Simulation summary

[DFT-LDA] polar Pca2₁ ZrO2 with cation-site fractions of 3.12% Ga and 3.12% Nb, stress-free, one quasi-random Zr30GaNbO64 cell, single domain, axis 1 the long one and 3 along the polarization as counted from fluorite (remark: not checked against measurements): elastic stiffness constant C11 = 382 GPa, elastic stiffness constant C22 = 384 GPa, elastic stiffness constant C33 = 373 GPa, elastic stiffness constant C23 = 129 GPa, elastic stiffness constant C13 = 121 GPa, elastic stiffness constant C12 = 154 GPa